DFT results

According to r2SCAN, magnesium replacing indium in LaPd9In2 (space group P4/mmm) (1 in 4) has a N(E) within ~0.4 eV of EF of 0.631 states/eV per atom.
According to TM, a neutral Pd-on-La antisite in La2RuPd (space group Fm-3m) (32-atom cell) has a N(E) within ~0.4 eV of EF of 0.666 states/eV per atom.
According to PBEsol, a neutral Ir vacancy in BaIr4Ge6 (space group I-42m) (33-atom cell) has a N(E) within ~0.4 eV of EF of 0.283 states/eV per atom.
According to HISS, neutral gallium on the cobalt site in Mg2Co3Ga (space group R-3m) (24-atom cell) has a N(E) within ~0.4 eV of EF of 0.229 states/eV per atom, a degree of spin polarisation around EF of -3.07 %, a net spin magnetization integrated over the cell of 20.34 μB and a largest single-site spin moment (m_max) of 1.933 μB.
According to r2SCAN+SOC, tin replacing silicon (5-fold site) in Sr2Au4ZnSi3 (space group C222) (1 in 9) has a N(E) within ~0.4 eV of EF of 0.363 states/eV per atom.
At the r2SCAN+rVV10 level, lead replacing iridium in A15 V3Ir (space group Pm-3n) (25% Pb) shows a N(E) within ~0.4 eV of EF of 0.937 states/eV per atom.
According to optB88-vdW, indium replacing bismuth (9-fold site) in Ba10Bi4O3 (space group I4/mmm) (1 in 8) has a N(E) within ~0.4 eV of EF of 0.388 states/eV per atom.
According to HSE06, Pd5ZnP (space group P4/mmm) has a N(E) within ~0.4 eV of EF of 0.280 states/eV per atom.
According to r2SCAN, HfV8W3 (space group P3m1) has a N(E) within ~0.4 eV of EF of 0.648 states/eV per atom.
At the HSEsol level, Mg3Y3CuZnAl (space group P-6) shows a N(E) within ~0.4 eV of EF of 0.535 states/eV per atom.
At the r2SCAN level, a neutral Cu interstitial in SrNiCuSi (space group P-6m2) (32-atom cell) shows a N(E) within ~0.4 eV of EF of 0.459 states/eV per atom.
According to HSE06, gallium replacing platinum in PtCu3 (space group P63/mmc) (16.7% Ga) has a N(E) within ~0.4 eV of EF of 0.210 states/eV per atom.